substitutional carbon (C_O) near the interface in an amorphous HfO2-on-In3GaZn2O8 stack, both layers amorphous (2.5 Å from interface 1 on the amorphous In3GaZn2O8 side) was studied in DFT-r2SCAN (remark: one site in one model; shallow levels aren't counted; includes a wider rearrangement of the stack; its depth differs with its charge), where its stable charge q between the valence and conduction band edges of a-In3GaZn2O8 equals 6 e.
substitutional aluminum (Al_In) near the interface in an amorphous Al2O3-on-In3GaZn2O8 stack, both layers amorphous (site in the amorphous In3GaZn2O8 film, 3.1 Å off interface 1, CN = 4 (O)) was studied in DFT-HSE06 (remark: one site in one model; shallow levels aren't counted; includes a wider rearrangement of the stack), where its stable charge q between the valence and conduction band edges of a-In3GaZn2O8 equals 0.00 e.